When TiCrPt₆ (space group P4/mmm, No. 123) is calculated with r²SCAN, the net magnetic moment μ is 0.41 μB per atom.
We ran r²SCAN on Hf₂MnRu (space group P4/mmm, No. 123) and found that its net magnetic moment μ is 0.45 μB per atom.